Calculated properties

According to GGA-PBEsol, a neutral oxygen-site vacancy (next to 1 Ge and 2 Si) in ordered Ge0.5Si0.5O2 (space group P21/c, #14) (36-site supercell, all Δμ = 0 relative to the elemental phases) has a formation energy of 5.37 eV.
At the BEEF-vdW level, a neutral gallium-site vacancy (site 1 of 3) in Ga4Zn3Sr2Si (space group P-4m2, #115) (30-site supercell, all Δμ = 0 relative to the elemental phases) shows a formation energy of 0.98 eV.
According to r2SCAN meta-GGA, Pb substituting for Ti in Ti2AlN (space group P63/mmc) (1 in 16) has a lattice constant a of 2.988 Å, a lattice constant c of 13.99 Å, a mean distance from the doped site to its 3 nearest neighbours of 2.691 Å and a change in volume per atom of 3.427 %.
According to GGA-PBEsol, Ni substituting for Al in beta-Al2TiO5 (space group Cmcm) (12.5% Ni) has a net spin moment of the cell of 1 μB and a largest spin moment on one atom of 0.726 μB.
According to GGA-PBEsol, a neutral nitrogen-site vacancy in GaFe7N2 (space group Fm-3m, #225) (40-site supercell, all Δμ = 0 relative to the elemental phases) has a formation energy of 1.35 eV.
At the HSE06 hybrid DFT level, a neutral gallium-on-niobium antisite in GaZn2Nb (space group P4/mmm, #123) (supercell size: 32 atoms) shows a density of states within about 0.4 eV of the Fermi level of 0.181 states/eV per atom.
At the HSE06 hybrid DFT level, Ag substituting for Cu in HfCu4Al (space group F-43m) (1 in 16) shows a density of states within about 0.4 eV of the Fermi level of 0.366 states/eV per atom.
At the AM05 level, the (100) surface plane of NiRh2Ta (space group I4/mmm, #139) (7.7-Å-thick slab) shows a density of states within about 0.2 eV of the Fermi level of 0.892 states/eV per atom.
According to GGA-PBEsol, the (100) surface plane of Zn7Ir3 (space group C2/m, #12) (13.3-Å-thick slab) has a surface energy of 1.95 J/m2.
According to DFT-LDA, a neutral nitrogen-site vacancy (next to 3 Ga, 1 Sc and 2 Y) in Ga2ScYN4 (space group P2/m, #10) (32-site supercell, all Δμ = 0 relative to the elemental phases) (remark: doubtful: it includes the strain energy of another functional's geometry) has a formation energy of 3.06 eV.
According to LAK, neutral interstitial yttrium in Y2CaTe3 (space group P-3m1, #164) (supercell size: 24 atoms) has a density of states within about 0.4 eV of the Fermi level of 0.473 states/eV per atom.
At the HISS level, substitutional iron on the platinum site (next to 2 Ga, 8 Pt and 2 Ti) in GaPt6Ti (space group P4/mmm, #123) (1 in every 24 substituted) shows a density of states within about 0.4 eV of the Fermi level of 0.259 states/eV per atom, a spin polarisation near the Fermi level of -18.09 %, a net spin moment of the cell of 5.336 μB and a largest spin moment on one atom of 3.513 μB.
At the BLYP level, a (110) film of LaAu2 (about 8 Å thick) shows a work function of 2.82 eV.
At the GGA-PBEsol level, a neutral hafnium-on-platinum antisite in Pt3Hf5 (space group P63/mcm, #193) (supercell size: 32 atoms) shows a density of states within about 0.4 eV of the Fermi level of 0.890 states/eV per atom.
At the HSE06 hybrid DFT level, the (110) surface of Ni3Sn2Sb (space group Cmcm) (17.7 Å film) shows a density of states within about 0.2 eV of the Fermi level of 0.392 states/eV per atom.
According to SOGGA, the neutral vacancy in Au (gold) (space group R-3m, #166) (supercell size: 27 atoms) (remark: doubtful) has a density of states within about 0.4 eV of the Fermi level of 0.267 states/eV per atom.
According to GGA-PBEsol, In2CrAlO6 (space group R3) has a lattice constant a of 5.198 Å and a lattice constant c of 13.49 Å.
At the HSE06 hybrid DFT level, the (001) surface plane of CrNb4N5 (space group I4/m, #87) (6.5-Å-thick slab) (remark: doubtful: it includes the strain energy of another functional's geometry) shows a surface energy of 1.51 J/m2.
According to r2SCAN meta-GGA, substitutional tin on the silicon site (next to 2 Ge and 2 Si) in GeSi2 (space group P2/m, #10) (1 in every 16 substituted) has a lattice constant a of 6.808 Å, a lattice constant b of 3.931 Å, a lattice constant c of 9.627 Å, a mean distance from the doped site to its 4 nearest neighbours of 2.534 Å and a change in volume per atom of 2.585 %.
At the TASK level, neutral interstitial lithium in YLi2RbCl6 (space group R-3, #148) (supercell size: 40 atoms) shows a calculated widest gap near the Fermi level of 6.520 eV and a calculated gap between filled and empty levels of 0.022 eV.
At the MS-PBEl level, substitutional selenium on the phosphorus site in B8 aluminum monophosphide (1 in every 18 substituted) (remark: doubtful) shows a density of states within about 0.4 eV of the Fermi level of 0.063 states/eV per atom.
At the HSE06 hybrid DFT level, a neutral silicon-site vacancy in Ir2Mg2Si (space group P4/mbm, #127) (supercell size: 40 atoms) shows a density of states within about 0.4 eV of the Fermi level of 0.236 states/eV per atom.
At the r2SCAN meta-GGA level, the (100) surface plane of AgW (space group Cmme, #67) (7.9-Å-thick slab) shows a surface energy of 1.88 J/m2.
According to rVV10, MnCa2I6 (space group P-31m, #162) has a bulk modulus of 17 GPa.